Calculated properties

MS-B86bl run on (001)-oriented La2GaN3 surface in No. 15, 11.9 Å film finished: E_vac − E_CBM = 1.82 eV
DFT-PBEsol run on (010)-oriented GaAlTe3 surface in No. 9, 12.6 Å film finished: E_vac − E_CBM = 4.31 eV